Within optB88-vdW//rev-vdW-DF2, the surface reaction CoI* → Co* + I* on the Al/Co-terminated CoAl(110) surface (remark: this method puts whole depositions too far uphill; the program warned about an electronic state) is found to have a reaction energy (each species adsorbed separately) of -0.25 eV.
the reaction Ru(Me-amd)(CO)* → Ru(Me-amd)* + CO* on Ru/Si-terminated CsCl-type RuSi(110) (Me-amd: N,N'-dimethylacetamidinate) was studied in optB88-vdW//rev-vdW-DF2 (remark: this method puts whole depositions too far uphill), where its reaction energy (each species adsorbed separately) equals 0.65 eV.